Simulation summary

When the (112̄0) face of InAlSbAs (P3m1) (slab thickness = 19.7 Å) is calculated with PBEsol0, the theoretical minimum vertical band gap is 1.532 eV. When the (10-10) surface of Pb6S5Se (P-3m1) (3.6 Å film) is calculated with HSE06@PBE, the theoretical minimum vertical band gap is 1.577 eV. When HfZrS₄ (C2/m) is calculated with GLLB-SC, the theoretical minimum vertical band gap is 1.985 eV. When the (100) face of Ga₂AlP₃ (Imm2) (slab thickness = 11.7 Å) is calculated with r2SCAN+D3(BJ), the theoretical minimum vertical band gap is 1.777 eV.